According to r²SCAN, BaZn3F9 (P6/mmm) has a magnetisation μ_0M of 0.042 T and a spin polarisation P(E_F) of -7 %.

According to r²SCAN, La2Rh3InGe4 (P-4m2) has an unscreened free-carrier plasma energy ħω_p of 4.05 eV, a minimum unscreened ħω_p over polarizations of 2.47 eV, an energy of the lowest-lying plasmon of 14.86 eV, a total solar absorptance of an opaque surface of 45 %, a T_vis of a 10 nm film of 33 % and a bandwidth of hyperbolic dispersion of 0.00 eV.